Computed values

r2SCAN on HSE06 geometries run on α-gallium(III) nitride, complex of the gallium vacancy and a substitutional sulfur impurity at the nitrogen site, charge 0, spin 1, about C1 symmetry, nucleus: Ga with 4 N at 1.92 to 1.95 Å, 1.93 Å from the atom with the most spin (remark: the isotropic part lacks core polarization; in a test radical the isotropic part was over 25% off the all-electron value) finished: ⁶⁹Ga isotropic hyperfine coupling = -52.6 MHz, Ga-69 dipolar hyperfine constant A_dip (A∥ = A_iso + 2A_dip) = 0.56 MHz
HSE06 hybrid DFT run on beta-gallia, substitutional manganese impurity at the gallium site, charge -1, spin 5/2, on the Ga site with 6 O at a mean 2.00 Å, about Cs symmetry, nucleus: Ga with 6 O at 1.89 to 2.10 Å, 3.05 Å from the atom with the most spin, mean of 2 alike (remark: the isotropic part lacks core polarization) finished: ⁶⁹Ga isotropic hyperfine coupling = 6.37 MHz, Ga-69 dipolar hyperfine constant A_dip (A∥ = A_iso + 2A_dip) = 0.60 MHz